Simulation summary

formula; system; theory; remark; mean bond length from Fe to F [Å]; mean bond length from Fe to water [Å]; number of hydrogen bonds donated to the outer waters; number of hydrogen bonds accepted from the outer waters
[FeF4(H2O)2]²⁻ dianion in the aqueous phase; octahedral, quintet; B3LYP-D4/C-PCM with 12 explicit outer waters; a structure keeps a stray imaginary mode; 2.089; 2.236; 4; 9